crystal	case	theory	remark	N 1s initial-state CLS (binding-energy scale, perfect-crystal reference) of one atom at a distance of 5.7 Å from the defect centre [eV]	initial-state chemical shift of the N 1s binding energy with respect to the defect-free host, averaged over 2 atoms located 6.2 Å from the center of the defect [eV]
AlN	(Ge_Al–Si_Al) defect complex, q = -2	r²SCAN	such values missed their lab check	-1.27	-1.19